DFT results

the O4 V1 W1(111) surface (space group Pbcn) was studied in r2SCAN meta-GGA, where its work function equals 4.40 eV. Within r2SCAN meta-GGA, the Al4 Tb1(105) surface (space group Imma) is found to have a work function of 4.05 eV.